A sheet of Sc2Sb2S3Te3 was studied in r2SCAN meta-GGA (remark: doubtful), where its E_vac − E_CBM equals 4.78 eV. the (10-10) NiFe surface (space group R-3m) (3.6-Å-thick slab) was studied in DFT (PBEsol), where its average nearest-neighbour interatomic distance equals 2.377 Å, its vertical distance between the film's topmost and bottommost nuclei equals 2.669 Å and its minimum nearest-neighbour distance equals 2.369 Å. Within SCAN, Pt6GeGaSi (space group P-6) (remark: doubtful: it includes the strain energy of another functional's geometry) is found to have an E_f of -0.55 eV per atom. A Ti_Zr× center in ordered Zr0.5Ti0.5C (space group R-3m) (cell size N_atoms = 28) was studied in DFT (PBE), where its electronic density of states near the Fermi level (within about 0.4 eV) equals 0.167 states/eV per atom. Within r2SCAN meta-GGA, a P_i× center in Ga6PAs2Sb3 (space group Pm) (cell size N_atoms = 24) (remark: doubtful) is found to have a total spin magnetic moment of the cell of 0.292 Bohr magnetons and a largest on-site spin moment of 0.069 Bohr magnetons. Within PET-MAD-S 1.6 (machine-learned potential), S substituting for P in ZrRuP (space group Pnma) (1 in 8) is found to have a ΔE_sub of 0.66 eV. A Va_Cs× center (6-fold site) in cubic Cs3AlF6 (40 atoms per supercell, pure elements as reference) was studied in PET-OMat-S (machine-learned potential) (remark: doubtful: the cells may differ in a second way, such as a distortion that only some of them made, so their differences needn't come from the stated change), where its formation enthalpy equals 4.11 eV. Within HSE06@PBE, the (11-20) LiNbO3-type LiTaO3 surface (7.7-Å-thick slab) is found to have an E_vac − E_CBM of 3.25 eV.